According to DFT-r2SCAN, Ge_N-doped cubic BN (F-43m) at 1.56% N-site occupancy (1.3×10^21 cm^-3) (non-SOC calculation, ordered array of charge-neutral dopants, undoped r2SCAN cell parameters, dopant point group 3m) (remark: not checked against measurements; another form is close in energy, and other methods may prefer it) has a theoretical mean position of the majority-spin Ge p level in the band gap with respect to the valence band top of 1.63 eV, a theoretical minimum energy of the majority-spin Ge p impurity band in the band gap, measured from the valence-band edge of 1.31 eV, a theoretical upper band edge of the in-gap Ge p level (majority spin) above the VB edge of 1.94 eV, an occupation of the majority-spin Ge-p level between the VBM and CBM of 100 % and a share on Ge of the majority-spin Ge p level in the gap of 33 %.